{"compound": "tetragonal LiBaMg", "space_group": "P4122, no. 91", "method": "r²SCAN", "density [g/cm^3]": 2.67, "energy of cohesion [eV per atom]": 1.80, "DOS(E_F) [per eV per atom]": 1.10}
{"compound": "hexagonal ScCrC2", "space_group": "P63/mmc, no. 194", "method": "r²SCAN", "density [g/cm^3]": 4.83, "signed distance to the hull of all other phases (positive above) [meV/atom]": 1, "energy of cohesion [eV per atom]": 6.07, "DOS(E_F) [per eV per atom]": 0.37}
{"compound": "monoclinic TiV2O5", "space_group": "Cc, no. 9", "experiment": "TiV2O5 (berdesinskiite, C2/c): density = 4.536 g/cm³ (from X-ray cell)", "method": "r2SCAN+U", "density [g/cm^3]": 4.54}
{"compound": "tetragonal Pt5Ga2", "space_group": "P4/mmm, no. 123", "method": "GGA-PBE", "density [g/cm^3]": 16.36, "signed distance to the hull of all other phases (positive above) [meV/atom]": 107, "energy of cohesion [eV per atom]": 5.08, "DOS(E_F) [per eV per atom]": 0.77}
{"compound": "LiAlSi", "space_group": "F-43m", "method": "GGA-PBE", "density [g/cm^3]": 1.95, "signed distance to the hull of all other phases (positive above) [meV/atom]": 138, "energy of cohesion [eV per atom]": 3.28}
{"compound": "orthorhombic CoBeSi", "space_group": "Imm2, no. 44", "method": "r²SCAN", "density [g/cm^3]": 5.48, "signed distance to the hull of all other phases (positive above) [meV/atom]": 22, "energy of cohesion [eV per atom]": 4.73, "DOS(E_F) [per eV per atom]": 0.35}
{"compound": "tetragonal Ce2In4SnBi", "space_group": "I4/mmm, no. 139", "method": "r²SCAN", "density [g/cm^3]": 8.20, "energy of cohesion [eV per atom]": 3.45, "DOS(E_F) [per eV per atom]": 0.72}
{"compound": "trigonal MgGaSbTe", "space_group": "P3m1, no. 156", "method": "r2SCAN+rVV10", "density [g/cm^3]": 4.62, "signed distance to the hull of all other phases (positive above) [meV/atom]": 45, "energy of cohesion [eV per atom]": 3.11}
{"compound": "rhombohedral ThTi2H6", "space_group": "R-3m, no. 166", "method": "r²SCAN", "density [g/cm^3]": 6.85, "signed distance to the hull of all other phases (positive above) [meV/atom]": -5, "energy of cohesion [eV per atom]": 3.81, "DOS(E_F) [per eV per atom]": 0.31}
{"compound": "tetragonal Ba2PtH4", "space_group": "I4/mmm, no. 139", "method": "r²SCAN", "density [g/cm^3]": 6.44, "signed distance to the hull of all other phases (positive above) [meV/atom]": -1, "energy of cohesion [eV per atom]": 3.42}
{"compound": "monoclinic Mn2OF2", "space_group": "C2/c, no. 15", "method": "r2SCAN+U", "density [g/cm^3]": 4.33}
{"compound": "monoclinic Bi2CoTcO6", "space_group": "P21/c, no. 14", "method": "r²SCAN", "density [g/cm^3]": 9.01, "signed distance to the hull of all other phases (positive above) [meV/atom]": 49, "energy of cohesion [eV per atom]": 4.61}
{"compound": "delta-Y2Si2O7", "space_group": "Pnma, no. 62", "experiment": "Y2Si2O7 (phase not stated): density = 4.06 g/cm³", "method": "r²SCAN", "density [g/cm^3]": 4.09, "energy of cohesion [eV per atom]": 6.91}
{"compound": "monoclinic Li2SnO3", "space_group": "C2/c, no. 15", "experiment": "Li2SnO3 (β, C2/c): density = 4.98 g/cm³ (single crystal, X-ray density, X-ray diffraction)", "method": "r2SCAN+U", "density [g/cm^3]": 5.15}
{"compound": "D019 YMg3", "method": "GGA-PBE", "density [g/cm^3]": 2.67, "signed distance to the hull of all other phases (positive above) [meV/atom]": 2, "energy of cohesion [eV per atom]": 2.26, "DOS(E_F) [per eV per atom]": 0.85}
{"compound": "monoclinic Bi2HgO2S2", "space_group": "C2/m, no. 12", "method": "r2SCAN+D4", "density [g/cm^3]": 8.18, "signed distance to the hull of all other phases (positive above) [meV/atom]": -3}
{"compound": "hexagonal URh3B2", "space_group": "P6/mmm, no. 191", "method": "r²SCAN", "density [g/cm^3]": 11.93, "signed distance to the hull of all other phases (positive above) [meV/atom]": 6, "energy of cohesion [eV per atom]": 6.32, "DOS(E_F) [per eV per atom]": 0.38}
{"compound": "trigonal Hf2SeS3", "space_group": "P-3m1, no. 164", "method": "rev-vdW-DF2", "density [g/cm^3]": 6.44, "signed distance to the hull of all other phases (positive above) [meV/atom]": 2}
{"compound": "tetragonal YCo3Si", "space_group": "P4mm, no. 99", "system": "ISPIN = 1", "method": "r²SCAN", "density [g/cm^3]": 6.91, "energy of cohesion [eV per atom]": 4.78, "DOS(E_F) [per eV per atom]": 1.34}
{"compound": "monoclinic Mn2Cr(PO4)2", "space_group": "P21/c, no. 14", "method": "r2SCAN+U", "density [g/cm^3]": 3.65, "signed distance to the hull of all other phases (positive above) [meV/atom]": 22}
{"compound": "hexagonal K2Pt3", "space_group": "P63/mmc, no. 194", "method": "r2SCAN+rVV10", "density [g/cm^3]": 9.16, "energy of cohesion [eV per atom]": 4.10, "DOS(E_F) [per eV per atom]": 0.59}
{"compound": "monoclinic CsLiF2", "space_group": "C2/c, no. 15", "method": "r²SCAN", "density [g/cm^3]": 4.17, "signed distance to the hull of all other phases (positive above) [meV/atom]": -5, "energy of cohesion [eV per atom]": 4.02}
{"compound": "GeAs", "space_group": "P63/mmc", "experiment": "GeAs (tetragonal high-pressure phase (distorted NaCl), quenched, I4mm): density = 6.1 g/cm³ (X-ray density)", "method": "optB86b-vdW", "density [g/cm^3]": 5.21, "DOS(E_F) [per eV per atom]": 0.11}
{"compound": "hexagonal SrF2", "space_group": "P-62m, no. 189", "experiment": "SrF2 (Fm-3m): density = 4.24 g/cm³ (theoretical full density); SrF2 (fluorite, Fm-3m): cohesive energy = 5.29 eV per atom", "method": "r2SCAN+rVV10", "density [g/cm^3]": 4.85, "energy of cohesion [eV per atom]": 5.50}
{"compound": "hexagonal SrZnOS", "space_group": "P63mc, no. 186", "method": "r2SCAN+rVV10", "density [g/cm^3]": 4.41, "signed distance to the hull of all other phases (positive above) [meV/atom]": 0, "energy of cohesion [eV per atom]": 4.47}
{"compound": "ErMoB3", "space_group": "P21/m", "system": "no spin", "method": "GGA-PBE", "density [g/cm^3]": 8.63, "DOS(E_F) [per eV per atom]": 0.23}
{"compound": "triclinic Tl2YAuTe3", "space_group": "P-1, no. 2", "method": "r2SCAN+rVV10", "density [g/cm^3]": 8.14, "energy of cohesion [eV per atom]": 3.67}
{"compound": "tetragonal Ca5Ir2N6", "space_group": "I4/mmm, no. 139", "method": "GGA-PBE", "density [g/cm^3]": 5.44, "signed distance to the hull of all other phases (positive above) [meV/atom]": 28, "energy of cohesion [eV per atom]": 4.89, "DOS(E_F) [per eV per atom]": 0.63}
{"compound": "orthorhombic Zn2Ru5Se10S2", "space_group": "Pmn21, no. 31", "method": "r²SCAN", "density [g/cm^3]": 7.02, "signed distance to the hull of all other phases (positive above) [meV/atom]": 33, "energy of cohesion [eV per atom]": 4.04, "DOS(E_F) [per eV per atom]": 0.00}
{"compound": "triclinic SiNH2Cl6", "space_group": "P1, no. 1", "method": "r2SCAN+D4", "density [g/cm^3]": 1.82}
{"compound": "Ni5Co3O10", "space_group": "Cm", "method": "r2SCAN+U", "density [g/cm^3]": 5.91, "signed distance to the hull of all other phases (positive above) [meV/atom]": 78, "DOS(E_F) [per eV per atom]": 0.22}
{"compound": "cubic Li2Au3Zn2", "space_group": "I213, no. 199", "method": "GGA-PBE", "density [g/cm^3]": 10.09, "signed distance to the hull of all other phases (positive above) [meV/atom]": 88, "energy of cohesion [eV per atom]": 2.42, "DOS(E_F) [per eV per atom]": 0.24}